DFT results

With transition-state theory on HSE06-D3(BJ)//r2SCAN+rVV10, we obtain for the reaction Ru(PhEt)(Et-chd·H)* + H2 → RuH(PhEt)* + Et-chd·H2 on amorphous SiO2 with 4.1 OH per nm², carrying the product of O-H* + Ru(PhEt)(Et-chd) → O-Ru(PhEt)(Et-chd·H)* (1.45 nm² cell, gas at 10 Pa) (remark: not checked against measurements; one patch of a glass that a learned potential made; the precursor's own reaction is doubtful; the slab has a lower form) a kB T² d ln k_des/dT for the gaseous product at 250 °C of 0.65 eV and a lg(k_des/s⁻¹) for gaseous product desorption, T = 250 °C of 11.1.